According to r²SCAN, BaRuZnGa₂ in P4/mmm has a Vzz at the Ga nucleus of -20.4 ×10²¹ V/m², a gallium electric field gradient (EFG) asymmetry parameter of 0.16, a Ga NQCC (absolute value) of 84.2 MHz and a highest ν_NQR(Ga) of 42.3 MHz.

At the r²SCAN level, RuIr₄ in I4/m shows a shear modulus μ of 246 GPa, a Young modulus of 605 GPa, a lateral contraction ratio ν of 0.23, a mass per unit volume of 20.6 g/cm^3, a bulk modulus of 372 GPa and a universal anisotropy factor AU of 0.19.

According to r²SCAN, Zr₂FeZn in P4/mmm has a V/N of 17.6 Å³/atom.

At the r²SCAN shifted to the HSE06 gap level, Rb₂Pt(IO₃)₆ in R-3 shows a long-wavelength limit of the optical refractive index n∞ of 2.05, a high-frequency dielectric constant of 4.20, a refractive index at 589 nm of 2.12, a zero-frequency electronic birefringence Δn(0) of 0.054, a birefringence at a wavelength of 589 nm of 0.051 and an Abbe number Vd of 22.

According to r²SCAN, K₂UO₂Se₂ in C2/m has a conduction-band density-of-states effective mass of 26 m_0, a 300 K effective density of conduction-band states NC of 3.3e+21 cm⁻³, an energy separation to the next conduction band of 0.00 eV, a hole effective mass mp* of 3.7 m_0, a valence band DOS mass of 10 m_0 and an effective valence band density of states (300 K) of 8.3e+20 cm⁻³.

At the r²SCAN+rVV10 level, KBCl₄ in P2₁/m shows a Vzz at the K nucleus of -0.74 ×10²¹ V/m², a potassium electric field gradient (EFG) asymmetry parameter of 0.77, a K NQCC (absolute value) of 1.08 MHz, a highest ν_NQR(K) of 0.591 MHz, a Vzz at the B nucleus of 0.017 ×10²¹ V/m² and a boron electric field gradient (EFG) asymmetry parameter of 0.10.

At the r²SCAN level, Ni₁₂SiB₅ in Immm shows an intraband plasma frequency of 2.78 eV, a square root of the mean-square Fermi velocity of 2.31 ×10⁵ m/s, a ρ0λ product of 16.0 ×10⁻¹⁶ Ω m², a lowest Drude plasma frequency of 2.57 eV, a largest intraband plasma frequency of 3.12 eV and a product of resistivity and electron mean free path along the most favourable axis of 13.0 ×10⁻¹⁶ Ω m².

According to r²SCAN, Sc4SiTe in C2/c has a Te 5p PDOS per atom integrated over occupied states of 4.5 and an occupied Te 5p band center relative to the Fermi level of -4.65 eV.

At the r²SCAN+rVV10 level, C₂H₈Co₃O₁₀S₂ in P2₁/c shows a shear modulus μ of 26.3 GPa, a Young modulus of 66.2 GPa, a lateral contraction ratio ν of 0.26, a mass per unit volume of 3.14 g/cm^3, a bulk modulus of 41.9 GPa and a universal anisotropy factor AU of 0.80.

According to r²SCAN+rVV10, SrLaAgS₃ in C2/m has a pressure coefficient of the band gap dE_g/dP of -55.3 meV/GPa, a theoretical dE_g/d ln V of 3.22 eV, a theoretical logarithmic volume derivative of the minimum direct bandgap of 3.18 eV and a bulk modulus of 58.2 GPa.

At the r²SCAN+U level, ordered Ga₀.₅Al₀.₅CrO₃ in R3 shows a Pugh's ductility index (B/G) of 1.90, a longitudinal speed of sound of 8.81 km s⁻¹, a sound velocity vT (shear mode) of 4.89 km s⁻¹, an average sound velocity of 5.45 km s⁻¹, a Debye temperature TD of 768 K and a theoretical minimum κL of 2.3 W/(m·K).

According to r²SCAN, LaYGa2O6 in Pmc21 has a theoretical smallest direct band-gap energy Eg,dir of 4.63 eV.